* Ni4Pd6RuFe in C2/m: HSE12 net magnetization 1.00 μB/atom
* (0001) IrFe3 surface in R-3m, 5.1 Å thick: DFT-r2SCAN net magnetization 2.35 μB/atom
* Mo2Y2Ge2C, (100) thin film, thickness t ≈ 9 Å (ordered-cell indices), Cr substitution at the outermost Mo sites: DFT-r2SCAN net magnetization 0.69 μB/atom
* AlCoFe4, (110) thin film, thickness ≈ 8 Å: AM05 net magnetization 1.81 μB/atom
* (11-20) ZnVSrF6 surface in P312, 10.8 Å thick: DFT-PBEsol net magnetization 0.33 μB/atom
* (100) CuCo4 surface in I4/m, 8.2 Å thick: r²SCAN+rVV10 net magnetization 1.50 μB/atom
* FeCd4OTe3Se in P1: DFT-PBEsol net magnetization 0.40 μB/atom
* Pt3Co8 in C2/m: r²SCAN+rVV10 net magnetization 1.50 μB/atom
* FeZn2 in I41/amd, (001) surface, 16.3 Å film: DFT-r2SCAN net magnetization 0.87 μB/atom
* MoZrHfO6 in Cm: r²SCAN+rVV10 net magnetization 0.22 μB/atom
* NdNi2P2 in I4/mmm: MS-PBEl (remark: doubtful: the cell isn't fully relaxed) net magnetization 0.62 μB/atom
* Sc5CoNi4 in P4/mmm, (110) surface, 4.4 Å film: DFT-r2SCAN net magnetization 0.01 μB/atom
* PtFe8 in I4/mmm: DFT-PBEsol net magnetization 2.22 μB/atom
* (10-10) Fe3VTa2 surface in P63/mmc, 4.2 Å thick: DFT-PBEsol net magnetization 0.81 μB/atom
* Ga3MnCa3Ge2, (10-10) thin film, thickness t ≈ 12 Å (ordered-cell indices), Sr substitution at the outermost Ca sites: DFT-HSE06 net magnetization 0.45 μB/atom
* (110) Ni2PdPt2Fe5 surface in P4/mmm, 3.7 Å thick: DFT-HSE06 net magnetization 1.92 μB/atom